First-principles data

Formula; Symmetry; Case; Method; Remark; Result; experiment
NbCu7; Fm-3m; -0.8% biaxial strain in the (001) plane; r2SCAN; -; spin polarization around the Fermi energy 37.02 %; -
Fe₄PtPd; F4̄3m; all spins aligned parallel; r2SCAN; doubtful; spin polarization around the Fermi energy -51.16 %; -
Cs₂KVCl₆; Fm3̄m; -; r2SCAN; -; "spin polarization around the Fermi energy 100 %; largest single-site spin moment (m_max) 1.911 μB"; -
CsIrF₆; R3̄m; -; r2SCAN; -; "spin polarization around the Fermi energy -100 %; largest single-site spin moment (m_max) 1.295 μB"; -
TaTiV₂Pd₁₂; I4/mmm; -; LDA; doubtful: the average over energy may be far from the value at the Fermi level itself, and can even change the other way; spin polarization around the Fermi energy 72.01 %; -
UPd₂Ge₂; I4/mmm; -; PBEsol; not the ground state; spin polarization around the Fermi energy 57.43 %; -
Ni₃Fe; Pmmn; biaxial ε∥ = -3%, (001) plane; PBEsol; -; "spin polarization around the Fermi energy -56.50 %; largest single-site spin moment (m_max) 2.658 μB; total energy per atom referenced to zero strain 24.67 meV per atom; average in-plane stress (tensile positive) -13.40 GPa"; unstrained Fe0.25Ni0.75 (Pm-3m): ordered moment = 3.1 μB (single crystal, for Fe, 300 K, atomically ordered, neutron scattering)
ZrCuAl; Imma; -; PBEsol; -; "spin polarization around the Fermi energy -5.07 %; G_Hill 71.16 GPa; E_Hill 180.5 GPa; Hill-averaged Poisson ratio 0.268; polycrystalline longitudinal sound velocity 5.952 km s⁻¹; isotropic aggregate VS 3.350 km s⁻¹"; -
Hf₂ZrVN₄; Pmmm; pressurized to 9 GPa; PBEsol; -; "spin polarization around the Fermi energy 17.19 %; magnetocrystalline anisotropy energy (MAE, easy axis positive) 0.003 meV per atom; E_MCA/V (easy axis positive) 0.047 MJ/m³; M_orb for the most magnetic atomic species -0.015 μB"; -
NiAu; R3̄m; keeping the PdAu lattice; r2SCAN; -; "spin polarization around the Fermi energy -75.78 %; largest single-site spin moment (m_max) 0.792 μB"; -
FeCo₃Pt₃; R3m; keeping the FeCo₃Ni₃ lattice; PBEsol; -; "spin polarization around the Fermi energy 0.54 %; largest single-site spin moment (m_max) 1.543 μB"; -
WCo₄Al₅; P4/mmm; -; r²SCAN+rVV10; -; "spin polarization around the Fermi energy 30.83 %; largest single-site spin moment (m_max) 0.620 μB"; -
BaRhSeO₆; P312; keeping the BaRhTeO₆ lattice; optPBE-vdW; -; "spin polarization around the Fermi energy -71.74 %; largest single-site spin moment (m_max) 0.523 μB"; -
Co3Si2; P4/mmm; on the lattice of Co3Al2; r2SCAN; doubtful; spin polarization around the Fermi energy -28.84 %; -
HfCoNi₄; F4̄3m; keeping the HfPtNi₄ lattice; PBEsol; -; "spin polarization around the Fermi energy -61.16 %; largest single-site spin moment (m_max) 1.668 μB"; -
YRu₃AlSb; P6̄m2; -; MGGAC; -; "spin polarization around the Fermi energy -25.64 %; largest single-site spin moment (m_max) 0.571 μB"; -